Calculated properties

| crystal | space group | case | method | remark | result |
|---|---|---|---|---|---|
| GaAl$_2$Li$_3$O$_6$ | C2/m | - | PBEsol | - | conduction-band effective mass 0.52 mₑ |
| SnS$_2$ | I-42d | Al incorporated on the Sn sublattice, 1/10 substitution | r2SCAN | - | substitution energy -0.56 eV |
| AgCrTe2 | R-3m | (11-20) surface, 7.9 Å film | PBEsol+DMFT | - | largest screened d-shell local moment in the paramagnetic phase 3.843 μ_B; maximum instantaneous local moment of a d shell 3.999 μ_B |
| CaRhP | P213 | - | SevenNet-0 (machine-learned potential) | - | lowest zone-center optical phonon frequency (negative if imaginary) 42.24 cm-1 |
| SnWS$_4$ | Pmmn | sheet, N = 3 layers | r2SCAN+rVV10+SOC | - | E$_{vac}$ − E$_F$ 6.07 eV |
| ordered Mg$_6$AgAl$_{0.5}$Ga$_{0.5}$ | Cmmm | - | r2SCAN | doubtful: it includes the strain energy of another functional's geometry | formation energy per atom -0.04 eV/atom |
| Pt$_4$RhPdTa$_6$ | I4/mmm | - | optB86b-vdW | doubtful: it includes the strain energy of another functional's geometry | ΔH$_{mix}$ relative to Ta$_3$RhPt$_2$ (P4/mmm) and Ta$_3$PdPt$_2$ (P4/mmm) -0.764 meV atom⁻¹ |
| Sn$_2$CuLi$_2$ | - | (001) film, approximately 10 Å thick | HSE06 | - | calculated energy gap 0.00 eV |
| Pt$_3$WRe$_2$Hf$_6$ | Cmmm | - | BEEF-vdW | - | formation energy per atom -0.68 eV/atom |
| pyrite-type SiN$_2$ | - | - | DD-r2SCANH | - | calculated widest band gap in the vicinity of the Fermi level 7.526 eV; calculated energy gap between occupied and unoccupied states 7.526 eV |
| Y$_6$As$_5$Bi (010) surface | C2/m | slab thickness = 6.2 Å | optB88-vdW | - | E$_{vac}$ − E$_F$ 3.95 eV |
| Al$_4$Au$_3$IrLa$_2$ | P-4m2 | neutral Ir-on-La antisite defect, 30-atom supercell | r2SCAN | - | DOS within ~0.4 eV of E$_F$ 0.511 states/eV per atom |
| Ag$_4$BaSb$_2$ (100) surface | P4$_2$/mnm | slab thickness = 12.7 Å | PET-OMAD-S (machine-learned potential) | - | surface formation energy 0.53 J/m² |
| Ag$_3$Pd (100) surface | Pmmn | slab thickness = 9.3 Å | PBEsol | - | DOS within ~0.2 eV of E$_F$ 0.322 states/eV per atom |
| Ba$_4$SbBr$_5$ (110) surface | C2/m | slab thickness = 19.0 Å | HSE12 | - | electron affinity (EA) 1.96 eV |
| ScBiO3 | P21/c | (001) surface, 3.8 Å film | PBEsol | - | valence band maximum below the vacuum level 6.03 eV |
| HfTlS$_2$F | P2$_1$/m | - | HSE12 | - | calculated direct gap E$_g$,dir 2.511 eV |
| Ni$_2$Pt$_3$Co (010) surface | Cmmm | slab thickness = 11.4 Å | GAM | - | E$_{vac}$ − E$_F$ 4.98 eV |
| LaAgZn2 | Fm-3m | (110) surface, 9.7 Å film | HSE06 | - | E$_{vac}$ − E$_F$ 3.45 eV |
| Sn$_2$Pr | Cmmm | - | HSE03 | - | magnetic moment 0.70 μB per atom |
| HfTiSe3Te | Pm | - | r2SCAN+D3(BJ) | - | average interlayer spacing 6.350 angstrom |
| BiTeSe$_4$ | P2/m | - | LDA | - | calculated energy gap 0.00 eV |
| BiIn$_2$IrO$_8$ | Cmmm | neutral O vacancy (next to 1 Bi and 2 In), 24-atom supercell | r2SCAN | not the ground state | net spin magnetic moment per cell 4 μ_B; largest atomic spin magnetic moment 0.905 μ_B |
| V$_2$Zr (10-10) surface | P6$_3$/mmc | slab thickness = 8.9 Å | HSE06 | - | DOS within ~0.2 eV of E$_F$ 1.003 states/eV per atom |